| crystal | space group | functional | shear modulus of elasticity [GPa] | E-modulus [GPa] |
|---|---|---|---|---|
| Hg3Mo8Se16 | R-3m | r²SCAN+rVV10 | 23 | 59 |